First-principles data

amorphous Zr84La16 oxynitride with 22% N was studied in r²SCAN+rVV10 (remark: a learned potential made the glass), where its density equals 5.660 g/cm^3, its Young's modulus (Y) equals 133 GPa, its mean number of nearest neighbours around a cation equals 6.31, its mean bond length ⟨d⟩ equals 2.213 Å and its ΔE_form equals -3.21 eV per atom. a-CoNbSi (atomic ratio Co:Nb:Si = 65:20:15) was studied in r²SCAN (remark: a learned potential made the glass), where its density equals 8.289 g/cm^3, its average atomic coordination equals 12.4, its mean bond length ⟨d⟩ equals 2.597 Å and its ΔE_form equals -0.0983 eV per atom. Within r²SCAN, amorphous Ni53Ti39Co8 (remark: a learned potential made the glass) is found to have a density of 7.117 g/cm^3, an average atomic coordination of 12.3, a mean bond length ⟨d⟩ of 2.620 Å and a ΔE_form of -0.287 eV per atom. melt-quenched amorphous GeAsSe (atomic ratio Ge:As:Se = 23:9:68) was studied in r²SCAN+rVV10 (remark: a learned potential made the glass), where its density equals 4.169 g/cm^3, its Young's modulus (Y) equals 14.2 GPa, its average atomic coordination equals 2.55, its mean bond length ⟨d⟩ equals 2.390 Å and its ΔE_form equals -0.146 eV per atom. Within r²SCAN+rVV10, amorphous Hf67Ti33 oxide (remark: a learned potential made the glass) is found to have a density of 7.797 g/cm^3, a Young's modulus (Y) of 146 GPa, a mean number of nearest neighbours around a cation of 6.24, a mean bond length ⟨d⟩ of 2.060 Å and a ΔE_form of -3.59 eV per atom. Within r²SCAN, a-NiPdP (atomic ratio Ni:Pd:P = 62:31:7) (remark: a learned potential made the glass) is found to have a density of 9.751 g/cm^3, an average atomic coordination of 12.1 and a mean bond length ⟨d⟩ of 2.563 Å. a-CoFeB (atomic ratio Co:Fe:B = 67:20:13) was studied in r²SCAN (remark: a learned potential made the glass), where its density equals 8.299 g/cm^3, its average atomic coordination equals 12.3, its mean bond length ⟨d⟩ equals 2.456 Å and its ΔE_form equals 0.0441 eV per atom. melt-quenched amorphous Y18.6Si17.9O63.6 was studied in r²SCAN+rVV10 (remark: a learned potential made the glass), where its density equals 3.978 g/cm^3, its Young's modulus (Y) equals 101 GPa, its mean number of nearest neighbours around a cation equals 5.33, its mean bond length ⟨d⟩ equals 2.066 Å and its ΔE_form equals -3.44 eV per atom. melt-quenched amorphous In19.5Ge10.1W5.2O65.2 was studied in r²SCAN+rVV10 (remark: a learned potential made the glass), where its density equals 6.295 g/cm^3, its Young's modulus (Y) equals 90.6 GPa, its mean number of nearest neighbours around a cation equals 5.36, its mean bond length ⟨d⟩ equals 2.028 Å and its ΔE_form equals -1.88 eV per atom. melt-quenched amorphous Hf–Al–O–N (35.4 at.% Hf, 2.7 at.% Al, 36.6 at.% O and 25.4 at.% N) was studied in r²SCAN+rVV10 (remark: a learned potential made the glass), where its density equals 9.647 g/cm^3, its Young's modulus (Y) equals 170 GPa, its mean number of nearest neighbours around a cation equals 5.87, its mean bond length ⟨d⟩ equals 2.113 Å and its ΔE_form equals -2.85 eV per atom. Within r²SCAN+rVV10, amorphous Si78B22 oxynitride with 21% N (remark: a learned potential made the glass) is found to have a density of 2.318 g/cm^3, a Young's modulus (Y) of 84.1 GPa, a mean number of nearest neighbours around a cation of 3.74, a mean bond length ⟨d⟩ of 1.607 Å and a ΔE_form of -2.39 eV per atom. melt-quenched amorphous Al–Y–Si–O–N (14 at.% Al, 14 at.% Y, 13.1 at.% Si, 40.7 at.% O and 18.3 at.% N) was studied in r²SCAN+rVV10 (remark: a learned potential made the glass), where its density equals 3.774 g/cm^3, its Young's modulus (Y) equals 123 GPa, its mean number of nearest neighbours around a cation equals 4.83, its mean bond length ⟨d⟩ equals 2.014 Å and its ΔE_form equals -2.73 eV per atom. Within r²SCAN+rVV10, amorphous Hf54Al29Y17 oxynitride with 37% N (remark: a learned potential made the glass) is found to have a density of 7.392 g/cm^3, a Young's modulus (Y) of 145 GPa, a mean number of nearest neighbours around a cation of 5.46, a mean bond length ⟨d⟩ of 2.102 Å and a ΔE_form of -2.82 eV per atom. Within r²SCAN, amorphous Co55Fe29Ta16 (remark: a learned potential made the glass) is found to have a density of 10.47 g/cm^3, an average atomic coordination of 12.7, a mean bond length ⟨d⟩ of 2.613 Å and a ΔE_form of 0.0559 eV per atom. Within r²SCAN+rVV10, melt-quenched amorphous AsTeSe (atomic ratio As:Te:Se = 28:65:7) (remark: a learned potential made the glass) is found to have a density of 5.374 g/cm^3, a Young's modulus (Y) of 18.8 GPa, an average atomic coordination of 2.40, a mean bond length ⟨d⟩ of 2.684 Å and a ΔE_form of 0.105 eV per atom. Within a learned potential, melt-quenched amorphous GeAsTeS (atomic ratio Ge:As:Te:S = 36:19:6.3:38.7) is found to have a density of 3.832 g/cm^3, a number density of 37.94 atoms/nm³ and an average coordination number Z of 2.90.